DFT results

crystal  space group  case  method  result  measured
w-boron nitride  -  -  DFT (LDA)  theoretical band gap 5.0 eV  BN (phase not stated): band gap 6.0 eV (indirect)
GaSrSb  No. 156  -  DFT-r2SCAN  lattice constant a 4.439 Å; lattice constant c 5.207 Å; density 5.217 g/cm³; mean distance to the nearest neighbour 2.925 Å  -
GaSc2Y3N6  No. 123  -  DFT-PBEsol  lowest optical phonon at the zone centre (negative if imaginary) -249.7 cm⁻¹  -
AgPN2  No. 122  at 8 GPa  DFT-r2SCAN  volume 11 Å³/atom  -